First-principles data

Within LAK on r2SCAN geometries, an O atom (bonded to 3 In at 2.12 to 2.15 Å) in low-density a-InGaZnO₄ (ρ = 5.24 g/cm³) (defect-free, quenched sample 8) (remark: such values missed their lab check; a learned potential made the glass; the sign means little, as η is near 1) is found to have a C_Q(¹⁷O) of 2.13 MHz.